Simulation summary

1. the reaction Rh(acac)(cod)* → Rh(acac)* + cod* on Rh(111) precovered with 4.5 C2H5 per nm², 1.57 nm² cell, acac: acetylacetonate, cod: 1,5-cyclooctadiene: RPBE//rev-vdW-DF2 (remark: the reactant is unbound in this method, so this means little) activation barrier from the adsorbed reactant 3.41 eV
2. reaction Mo(CH2CHCH2)Cp(CO)2* → Mo(CH2CHCH)Cp(CO)2* + H* on Mo(110) precovered with 9.1 CO per nm², periodic surface cell of 1.75 square nanometres: RPBE//rev-vdW-DF2 (remark: the reactant is unbound in this method, so this means little) activation barrier from the adsorbed reactant 0.53 eV
3. breakdown of Ir(CH2CHCH2)2 already adsorbed on iridium (100) into Ir(CH2CHCH2)* and CH2CHCH2*: optB88-vdW//rev-vdW-DF2 (remark: the same calculation in rev-vdW-DF2 missed its lab check; close to its periodic image, so may depend on the cell's size; an earlier saddle may be higher) activation barrier from the adsorbed reactant 0.29 eV
4. reaction Ru(dmbd)(CO)3* → Ru(CO)3* + dmbd* on Al-terminated RuAl(100) precovered with 6.2 CH3 per nm², 1.61 nm² cell, dmbd: 2,3-dimethylbutadiene: RPBE//rev-vdW-DF2 (remark: a lower path may have been missed; DFT didn't follow the whole path; the reactant is unbound in this method, so this means little) activation barrier from the adsorbed reactant 2.43 eV